Calculated properties

La$_2$Ir$_3$GaGe$_4$ (#115) by r2SCAN → PDOS(E$_F$) of lanthanum 5d orbitals per eV per atom of La 0.69, PDOS(E$_F$) of lanthanum 4f orbitals per eV per atom of La 0.11, PDOS(E$_F$) of iridium 5d orbitals per eV per atom of Ir 0.57, PDOS(E$_F$) of gallium 4s orbitals per eV per atom of Ga 0.086, PDOS(E$_F$) of gallium 4p orbitals per eV per atom of Ga 0.29, PDOS(E$_F$) of germanium 4s orbitals per eV per atom of Ge 0.044
LaYZr$_2$ (#99) by r2SCAN → PDOS(E$_F$) of lanthanum 5d orbitals per eV per atom of La 0.77, PDOS(E$_F$) of lanthanum 4f orbitals per eV per atom of La 0.091, PDOS(E$_F$) of yttrium 4d orbitals per eV per atom of Y 0.80, PDOS(E$_F$) of zirconium 4d orbitals per eV per atom of Zr 0.99
HfIrCuIn (#216) by r2SCAN → PDOS(E$_F$) of hafnium 5d orbitals per eV per atom of Hf 0.91, PDOS(E$_F$) of iridium 5d orbitals per eV per atom of Ir 0.45, PDOS(E$_F$) of copper 3d orbitals per eV per atom of Cu 0.21, PDOS(E$_F$) of indium 5s orbitals per eV per atom of In 0.033, PDOS(E$_F$) of indium 5p orbitals per eV per atom of In 0.40
Sc3IrPd2 (P4/mmm) by r2SCAN → PDOS(E$_F$) of scandium 3d orbitals per eV per atom of Sc 0.50, PDOS(E$_F$) of iridium 5d orbitals per eV per atom of Ir 0.37, PDOS(E$_F$) of palladium 4d orbitals per eV per atom of Pd 0.19
Y$_2$Rh$_3$Ir (#166) by r2SCAN → PDOS(E$_F$) of yttrium 4d orbitals per eV per atom of Y 0.31, PDOS(E$_F$) of rhodium 4d orbitals per eV per atom of Rh 0.47, PDOS(E$_F$) of iridium 5d orbitals per eV per atom of Ir 0.56
BaIrPdGa2 (P4/nmm) by r2SCAN → PDOS(E$_F$) of barium 5d orbitals per eV per atom of Ba 0.43, PDOS(E$_F$) of iridium 5d orbitals per eV per atom of Ir 0.56, PDOS(E$_F$) of palladium 4d orbitals per eV per atom of Pd 0.24, PDOS(E$_F$) of gallium 4s orbitals per eV per atom of Ga 0.077, PDOS(E$_F$) of gallium 4p orbitals per eV per atom of Ga 0.52
La$_2$Rh$_4$Sb$_3$As (#115) by r2SCAN → PDOS(E$_F$) of arsenic 4p orbitals per eV per atom of As 0.19
Sc2ZrNbN4 (P2/m) by r2SCAN → PDOS(E$_F$) of scandium 3d orbitals per eV per atom of Sc 0.25, PDOS(E$_F$) of zirconium 4d orbitals per eV per atom of Zr 0.46, PDOS(E$_F$) of niobium 4d orbitals per eV per atom of Nb 1.15, PDOS(E$_F$) of nitrogen 2p orbitals per eV per atom of N 0.12
Remeika phase Ca$_3$Co$_4$Sn$_{13}$ by r2SCAN → PDOS(E$_F$) of calcium 3d orbitals per eV per atom of Ca 0.27, PDOS(E$_F$) of cobalt 3d orbitals per eV per atom of Co 0.70, PDOS(E$_F$) of tin 5s orbitals per eV per atom of Sn 0.080, PDOS(E$_F$) of tin 5p orbitals per eV per atom of Sn 0.42
ScRuZn (I4mm) by r2SCAN → PDOS(E$_F$) of scandium 3d orbitals per eV per atom of Sc 0.68, PDOS(E$_F$) of ruthenium 4d orbitals per eV per atom of Ru 0.56, PDOS(E$_F$) of zinc 3d orbitals per eV per atom of Zn 0.012
SrCaGaSi (#38) by r2SCAN → PDOS(E$_F$) of strontium 4d orbitals per eV per atom of Sr 0.27, PDOS(E$_F$) of calcium 3d orbitals per eV per atom of Ca 0.30, PDOS(E$_F$) of gallium 4s orbitals per eV per atom of Ga 0.011, PDOS(E$_F$) of gallium 4p orbitals per eV per atom of Ga 0.41, PDOS(E$_F$) of silicon 3p orbitals per eV per atom of Si 0.20
MgTi$_2$ (#63) by r2SCAN → PDOS(E$_F$) of titanium 3d orbitals per eV per atom of Ti 0.55